1. magnesium monoxide, migration of the C_O–V_O pair, path: the lowest for long-range travel, charge 0: PBEsol (remark: a change of spin could lower the barrier; the supercell may bias an open shell's anisotropy; not checked against measurements) strain derivative of the migration barrier for biaxial strain in the (001) plane (tensile positive), minimum over orientations -183 meV/%, dE_m/dε for in-plane biaxial strain, (001) plane (ε > 0 in tension, max. over orientations) -96 meV/%, smallest signed change in migration barrier per unit tensile strain over all orientations, uniaxial stress along [110] -145 meV/%, upper limit over orientations of the slope of hopping barrier versus tensile strain, uniaxial loading along [110] -17 meV/%
2. wurtzite GaN [P63mc], Ni migration by the interstitial mechanism, path: the lowest for long-range travel within one plane, charge +2: HSE06 (remark: a rival form or path lies close; the supercell may bias an open shell's anisotropy; not checked against measurements) biaxial strain sensitivity of the activation energy for migration, (001) plane, tension positive -55 meV/%, smallest signed change in migration barrier per unit tensile strain over all orientations, uniaxial stress along [100] -29 meV/%, upper limit over orientations of the slope of hopping barrier versus tensile strain, uniaxial loading along [100] 3 meV/%
3. monoclinic hafnium dioxide, Ta_i migration, path: the lowest for long-range travel along one line, charge +2: r²SCAN (remark: a rival form or path lies close; the supercell may bias an open shell's anisotropy; not checked against measurements) biaxial strain sensitivity of the activation energy for migration, (001) plane, tension positive -138 meV/%, change in migration barrier per unit tensile strain, uniaxial stress along [100] 18 meV/%
4. 4H-carborundum [P63mc], migration of the Al_Si–V_Si pair, path: the lowest for long-range travel within one plane, charge -1: PBEsol (remark: a rival form or path lies close; the pair may not be bound; the supercell may bias an open shell's anisotropy; not checked against measurements) biaxial strain sensitivity of the activation energy for migration, (001) plane, tension positive -297 meV/%, smallest signed change in migration barrier per unit tensile strain over all orientations, uniaxial stress along [100] -173 meV/%, upper limit over orientations of the slope of hopping barrier versus tensile strain, uniaxial loading along [100] -20 meV/%
5. wurtzite AlN [P63mc], Ta migration by the interstitial mechanism, path: the lowest for long-range travel within one plane, charge +2: HSE06 (remark: the supercell may bias an open shell's anisotropy; not checked against measurements) biaxial strain sensitivity of the activation energy for migration, (001) plane, tension positive -33 meV/%, smallest signed change in migration barrier per unit tensile strain over all orientations, uniaxial stress along [100] -80 meV/%, upper limit over orientations of the slope of hopping barrier versus tensile strain, uniaxial loading along [100] 46 meV/%
6. low quartz (silicon(IV) oxide), Zr_i migration, path: the lowest for long-range travel along one line, charge +2: HSE06 (remark: the supercell may bias an open shell's anisotropy; not checked against measurements) biaxial strain sensitivity of the activation energy for migration, (001) plane, tension positive -48 meV/%, smallest signed change in migration barrier per unit tensile strain over all orientations, uniaxial stress along [100] -46 meV/%, upper limit over orientations of the slope of hopping barrier versus tensile strain, uniaxial loading along [100] 5 meV/%
7. rutile tin(IV) oxide, Co_i migration, path: the lowest for long-range travel along one line, charge +2: HSE06 (remark: the supercell may bias an open shell's anisotropy; not checked against measurements) biaxial strain sensitivity of the activation energy for migration, (001) plane, tension positive -20 meV/%, change in migration barrier per unit tensile strain, uniaxial stress along [100] -4 meV/%
8. β-Si3N4 [P63/m], Cr migration by the interstitial mechanism, path: the lowest for long-range travel along one line, charge +1: PBEsol (remark: the supercell may bias an open shell's anisotropy; not checked against measurements) biaxial strain sensitivity of the activation energy for migration, (001) plane, tension positive -14 meV/%, change in migration barrier per unit tensile strain, uniaxial stress along [100] -4 meV/%